When the band of the O-H stretch of OH bonded to Hf and Si (one mode per cell) at the reacting site after the step Hf-O-H* + SiMe3(NMe2) → Hf-O-SiMe3* + HNMe2 (earlier: HfCl4 binds at O-H and loses Cl as HCl, then H2O replaces the grafted group's Cl with OH, releasing HCl (three times)) on α-cristobalite SiO2(101) with 4.9 single silanols per nm² (1.6 nm² cell) is calculated with GGA-PBEsol (remark: such values missed their lab check in r2SCAN+rVV10; another conformer than in r2SCAN+rVV10; the product may have lower forms), the harmonic frequency is 3545 cm⁻¹.